First-principles data

orthorhombic titanium orthosilicate (TiSiO4) (Cmmm), at the lattice parameters of SnSiO4 / DFT (PBEsol) / lowest optical phonon at the zone centre (negative if imaginary) -137.3 cm⁻¹
rhombohedral Li1 Na1 Nb2 O6 (R3) / DFT (PBE) / lowest optical phonon at the zone centre (negative if imaginary) 123.8 cm⁻¹
ZnSnO2 (P21/m) / PBE+D3(BJ) / lowest optical phonon at the zone centre (negative if imaginary) 66.03 cm⁻¹
Li2CuBi (Fm-3m) / DFT (LDA) / lowest optical phonon at the zone centre (negative if imaginary) 48.81 cm⁻¹